Simulation summary

formula & space group & system & functional & remark & result \\
\hline
W(CO)$_{6}$ on 4H-SiC(0001) terminated by one OH group per surface Si atom & - & intact molecule, surface coverage 1.02 nm^-2 & r2SCAN+rVV10 & an idealized termination & E$_{def}$(surface) 0.01 eV; adsorbate distortion energy 0.02 eV; adsorbate-slab interaction energy, excluding deformation energies -0.44 eV; non-local van der Waals contribution to the adsorption energy -0.34 eV \\
isolated system of one neutral calcium atom and one neutral xenon atom & - & lowest electronic state found, relative to the separated-atom limit & scalar-relativistic PBE0 & not checked against measurements & interatomic potential at 3.25 Å 0.304 eV; interatomic potential at 3.5 Å 0.176 eV; interatomic potential at 3.75 Å 0.097 eV; interatomic potential at 4 Å 0.048 eV; interatomic potential at 4.4 Å 0.008 eV \\
gadolinium-doped Hf$_{0.5}$Zr$_{0.5}$O$_{2}$, antipolar orthorhombic phase (Pbca), 6.25% of cation sites doped, 1.56% of oxygen sites vacant as compensation & - & in-plane lattice fixed to the polar phase's (001) plane at -2% biaxial strain, most stable orientation of this phase, one Hf$_{15}$Zr$_{15}$Gd$_{2}$O$_{63}$ special quasirandom structure & r2SCAN+rVV10 & - & effective number of nearest neighbors of O 3.4; mean interatomic distance from O to its bonded neighbors 2.142 Å \\
Ti(CH3CH(CH3)O)3 adsorbed on N/Ti-terminated TiN(100) & - & - & RPBE//rev-vdW-DF2 & the same calculation in rev-vdW-DF2 missed its lab check & reaction energy to form it from solid titanium and gaseous CH$_{4}$, H$_{2}$O and H$_{2}$ 4.65 eV \\
the gas-phase reaction GeH3(iBu) → GeH2 + isobutane & - & - & ωB97M(2)//PBE0-D3(BJ) & not checked against measurements & 298 K reaction enthalpy 135.5 kJ mol⁻¹ \\
gas-phase abstraction Pt(acac)2 + OH → Pt(CH3C(O)CHC(CH2)O)(acac) + H2O & - & acac: acetylacetonate & transition-state theory with Eckart tunneling on ωB97M-V//ωB97X-D3(BJ) & not checked against measurements & log10 of the reaction efficiency k/k$_{coll}$ at 100 °C in the high-pressure limit -3.4; log10 of the reaction efficiency k/k$_{coll}$ at 200 °C in the high-pressure limit -3.4; log10 of the reaction efficiency k/k$_{coll}$ at 300 °C in the high-pressure limit -3.4; log10 of the reaction efficiency k/k$_{coll}$ at 400 °C in the high-pressure limit -3.4 \\
atomic O adsorbed on bare zinc-blende ZnS(110) & - & surface coverage 0.82 /nm² & r2SCAN+rVV10 & a bond of the surface opens & shortest bond length between an O atom of the adsorbate and an Zn atom of the surface 1.87 Å; shortest bond length between an O atom of the adsorbate and an S atom of the surface 1.63 Å \\
Si(110) surface with all other sites capped by H & - & band of the scissor of AsH2 bonded to Si (one mode per cell) at the reacting site after the step AsH3(g) → AsH2* + H* (at two bonded surface atoms (bare Si and bare Si)), supercell cross-section 1.3 nm² & DFT (PBEsol) & not checked against measurements; the product may have lower forms; rough, from few k-points & absolute IR intensity A per cell (E ∥ surface, both directions summed) 40 km/mol \\
anatase TiO$_{2}$:Ge (2 Ge_Ti per 8 f.u.) & - & one quasirandom arrangement, vanishing stress tensor, sp. gr. C2/m, ideal anatase crystal axes labeled so that a ≤ b & DFT-LDA & the same calculation in r2SCAN+rVV10 missed its lab check & a-axis soft-mode frequency 204 cm⁻¹; soft-mode frequency ω$_{s}$ in the b direction 205 cm⁻¹; soft-mode frequency (E ∥ c) 322 cm⁻¹; a-axis soft-mode contribution normalized to the a-axis ionic dielectric constant 0.16; fractional soft-mode contribution to ε$_{ion}$ along b 0.11; soft-mode share of the c-axis lattice permittivity 0.11 \\
wurtzite GaN & P63mc & As on N's site next to a vacancy of N, charge 0, spin 1/2, about Cs symmetry, nucleus: N with 4 Ga at 1.92 to 1.97 Å, 4.7 Å from the atom with the most spin & PBEsol on HSE06 geometries & - & isotropic ¹⁴N hfcc 27.1 MHz; nitrogen-14 anisotropic hyperfine parameter (A∥ − a)/2 3.50 MHz; ¹⁴N quadrupole coupling constant e²qQ/h -0.15 MHz; Voronoi atomic spin population ρ 0.077 electrons \\
RhCl$_{2}$* → RhCl* + Cl* on Rh(211) precovered with 5.6 CO/nm² & - & cell cross-section 1.07 nm^2 & RPBE//rev-vdW-DF2 & - & transition-state energy relative to the adsorbed reactant 0.52 eV; reverse barrier height, E$_{b}$,rev, from products at infinite separation on the surface 0.38 eV; coverage-induced shift of the transition-state energy from its clean-surface value, both relative to the gas phase 1.31 eV \\
amorphous Si3N4 with 4.3 NH2 and 4.3 NH per nm² & - & reaction N-H* + HfCp(NMe2)3 → N-Hf(C5H5)(NMe2)2* + HNMe2 (HfCp(NMe2)3 = (cyclopentadienyl)tris(dimethylamido)hafnium) at a full inhibitor layer of butylamine (bound by BuNH2 → C4H11N*; 1.7 per nm²), 1.16 nm² cell, gas at 10 Pa & transition-state theory on ωB97M-V//r2SCAN+rVV10 & not checked against measurements; a spectator ligand has slipped on or left its metal; an unconfirmed saddle; its edge-sharing tetrahedra may be unusually reactive; one patch of a glass that a learned potential made; the separated products may be too high; the slab has a lower form; with estimated vibrations & log10 of the site-normalized net reaction rate in s⁻¹ at 150 °C, with competing channels neglected -4.1; log10 of the site-normalized net reaction rate in s⁻¹ at 250 °C, with competing channels neglected -4.2; log10 of the site-normalized net reaction rate in s⁻¹ at 350 °C, with competing channels neglected -4.3 \\
NiAl & Pm-3m & step along [010] on the Al-ended (100) surface, unreconstructed, one layer high, from the vicinal (201) surface with terraces 5.7 Å wide, lowest-energy edge termination in PBEsol at midway chemical potentials, whose least coordinated atom is Al with 8 neighbours, with 0.5 fewer Al atoms per period than the crystal and its terraces would have & LDA on rescaled PBEsol geometries & the same calculation in r2SCAN+rVV10 missed its lab check; not converged with the slab's thickness or the k-mesh & step energy per repeat unit at the midpoint of the pure-element chemical potential limits 92 meV; E$_{step}$ per unit length (μ midway between the pure-element limits) 32.3 meV/Å; formation energy per step period at the chemical potential of elemental nickel -263 meV; formation energy per step period at the chemical potential of elemental aluminum 447 meV \\
gaseous ZrCl3(OEt) & - & name: trichloro(ethoxo)zirconium & ωB97X-D3(BJ) & - & distance from central Zr to ligand Cl 2.341 Å; d(Zr–O) 1.865 Å; smallest angle between two Zr–Cl bonds at the same Zr atom 110 °; maximum Cl-Zr-Cl angle 111 °; smallest Cl–Zr–O valence angle 108 °; largest Cl–Zr–O bond angle 109 ° \\
gaseous TaClBr2 & - & name: dibromochlorotantalum & binary-encounter-Bethe (BEB) theory on Hartree-Fock orbitals with an ωB97M-V threshold & not checked against measurements; Hartree-Fock's electronic state may differ from DFT's; a ground state's spin is unsure & total ionisation cross section σ$_{ion}$ for 8 eV electrons 0.0362 Å²; total ionisation cross section σ$_{ion}$ for 10 eV electrons 0.272 Å²; total ionisation cross section σ$_{ion}$ for 12 eV electrons 0.660 Å²; total ionisation cross section σ$_{ion}$ for 15 eV electrons 2.78 Å²; total ionisation cross section σ$_{ion}$ for 20 eV electrons 6.79 Å²; total ionisation cross section σ$_{ion}$ for 30 eV electrons 11.4 Å² \\
amorphous InGaZnO$_{4}$ generated with a cooling rate of 3 K/ps & - & O atom (bonded to 1 In and 3 Zn; 2.63 Å from the defect) at interstitial H (charge -1; as H on metal; nearest metals Zn at 1.6 Å, In at 1.8 Å, In at 3.4 Å, In at 3.4 Å and Zn at 3.4 Å) & r2SCAN meta-GGA & such values missed their lab check; a learned potential made the glass; usually not the lowest form at this charge; includes a lasting rearrangement of the glass & ¹⁷O quadrupole coupling C_Q (eQV_zz/h) 1.43 MHz; EFG tensor asymmetry 0.20 \\